DFT results

| Compound | System | Functional | Remark | Distance from the midplane of the sheet [Å] | Bader net charge Q_P [e] | μ_P (PAW sphere) [μB] | d$_{min}$(guest P–sheet Mo) [Å] | Largest shift in position of a sheet atom [Å] | Strain energy of the sheet [eV] |
|---|---|---|---|---|---|---|---|---|---|
| one P atom on free-standing single-layer 1H-MoS$_{2}$ with an opposite-face S divacancy of minimal separation | at the saddle point for passage through the sheet | r2SCAN+rVV10 | bonds of the sheet break open | 0.00 | -0.57 | 0.05 | 2.20 | 0.61 | 3.47 |